Crystal	Symmetry	Case	Theory	Remark	E_surf [J m⁻²]
Ti2Te (001)	I4/mmm	13.1 Å thick film	r²SCAN	-	2.36
BiAuMgTe3 (010)	P21/m	8.8 Å thick film	HSE	doubtful: it includes the strain energy of another functional's geometry	0.01